Within HSE06 hybrid DFT, a Si dopant on a Hf site complexed with a Ta dopant on a Hf site in Hf1 O2 in Pca2_1 (charge -2, spin 1/2, about C1 symmetry, nucleus: Hf with 7 O at 2.03 to 2.25 Å, 3.48 Å from the atom with the most spin) (remark: hardly checked against measurements for such a metal; the electron may be partly the host's own; the isotropic part lacks core polarization) is found to have a ¹⁷⁷Hf principal hyperfine coupling constant (smallest in magnitude) of 10.8 MHz, a ¹⁷⁷Hf A-tensor eigenvalue of intermediate magnitude of 11.4 MHz and a ¹⁷⁷Hf principal hyperfine coupling constant (largest in magnitude) of 12.2 MHz. Hf on Si's site next to Hf on Si's site in alpha-quartz SiO2 in P3221 (charge +1, spin 1/2, about C1 symmetry, nucleus: Hf with 4 O at 1.90 to 2.08 Å, part of the defect, 2.08 Å from the atom with the most spin) was studied in HSE06 hybrid DFT (remark: the isotropic part lacks core polarization), where its ¹⁷⁷Hf principal hyperfine coupling constant (smallest in magnitude) equals -17.1 MHz, its ¹⁷⁷Hf A-tensor eigenvalue of intermediate magnitude equals -28.9 MHz and its ¹⁷⁷Hf principal hyperfine coupling constant (largest in magnitude) equals -30.5 MHz. Within HSE06 hybrid DFT, a Hf dopant on an Al site complexed with a Si dopant on an Al site in theta-Al2O3 in C2/m (charge +1, spin 1/2, on the Al site with 4 O at a mean 1.77 Å and the Al site with 6 O at a mean 1.93 Å, about Cs symmetry, nucleus: Hf with 6 O at 2.03 to 2.25 Å, part of the defect and with the most spin) (remark: hardly checked against measurements for such a metal; this charge is never the stable one; the orbital term is left out, and may be large; the isotropic part lacks core polarization) is found to have a ¹⁷⁷Hf principal hyperfine coupling constant (smallest in magnitude) of 210 MHz, a ¹⁷⁷Hf A-tensor eigenvalue of intermediate magnitude of 236 MHz and a ¹⁷⁷Hf principal hyperfine coupling constant (largest in magnitude) of 251 MHz.